Crystal & Space group & System & Functional & Remark & Result \\
\hline
the gas-phase dissociative ionization e⁻ + Ru(chd)(CO)2 → Ru(chd)(CO)⁺ + CO + 2 e⁻ & - & chd: 1,3-cyclohexadiene & B2GP-PLYP-D3(BJ)//ωB97X-D3(BJ) & not checked against measurements & thermochemical threshold energy at 0 K 8.98 eV \\
Pca2_1 HfO$_2$ (001) slab in vacuum (6 cation layers) & - & polar axis ∥ c, per 1×2 cell of 52 Å²: 2 OH⁻ on the positive face, 2 H⁺ on the negative face, 1 Mg-for-Hf substitutions, 1 O vacancy, with Mg in the surface cation layer at the negative end of the polarization & r2SCAN+rVV10 & not checked against measurements & mean effective coordination number of Mg 4.7; mean bond length of Mg 2.048 Å; mean Bader charge of Mg 1.70 e; shortest distance from Mg to O vacancy 2.32 Å; mean change in the bond vectors far from the dopants 0.01 Å \\
β-Si$_3$N$_4$(0001) covered with NH$_2$ (6.0 nm⁻²) and NH (6.0 nm⁻²) & - & band of the skeletal bend at C bonded to Mo and O (mixed with the skeletal bend at Mo bonded to five C and N; the higher in wavenumber of 2 such; 2 modes per cell) at the reacting site after the step Mo(CO)6 → Mo(CO)5* + CO, 1.5 nm² surface cell & r2SCAN+rVV10 & such values missed their lab check in r2SCAN+rVV10; the product may have lower forms & harmonic wavenumber of the band's lowest mode 544 cm-1; harmonic wavenumber of the band's highest mode 551 cm-1 \\
bcc Nb & - & substitutional Zn dopant ($\mathrm{Zn_{Nb}}$) & r2SCAN & the same calculation in PBEsol missed its lab check & isotropic principal value of the elastic dipole (positive if it expands the crystal) -4.1 eV \\
gas-phase reaction Pd(iPr-amd)2 + H2O → Pd(OH)(iPr-amd) + HiPr-amd & - & iPr-amd: N,N'-diisopropylacetamidinato & ωB97M(2)//PBE0-D3(BJ) & not checked against measurements; the saddle lies below the separated products; the barrier from the reactants' complex may be much higher & activation enthalpy at 298 K (one step, from separated reactants) 33.1 kJ/mol \\
O-deficient orthorhombic Pca2_1 Hf$_{0.5}$Zr$_{0.5}$O$_2$ with uncompensated vacancies on 3.12% of the O sites & - & biaxially strained (-2%) (111) film, one Hf$_{16}$Zr$_{16}$O$_{62}$ special quasi-random supercell, monodomain state, direction 1 the long axis and direction 3 the polar axis, with P measured from fluorite & r2SCAN+rVV10 & - & clamped-ion piezoelectric constant e33 0.64 C/m²; internal-strain part of the piezoelectric constant e33 -3.03 C/m²; clamped-ion elastic constant C33 439 GPa \\
monoclinic ZrO$_2$ & P2$_1$/c, no. 14 & Re dopant on a Zr site ($\mathrm{Re_{Zr}}$), N↑ − N↓ equivalent to 1 μB at q = -2 and 0 μB at q = -3 & r2SCAN & one charge is never the lowest (negative U); the spin is unsure; a lower electronic state was found; such values missed their lab check & relaxation energy (charge -2, from the geometry of charge -3) 0.77 eV; relaxation energy (charge -3, from the geometry of charge -2) 1.03 eV \\
Rh(CH$_2$CHCCH$_2$)/Rh(111) & - & - & rev-vdW-DF2 & - & shortest bond from adsorbate Rh to surface Rh 2.55 Å; shortest bond from adsorbate C to surface Rh 2.12 Å; Rh-C bond length within the adsorbate 2.04 Å; longest C-C bond length within the adsorbate 1.47 Å \\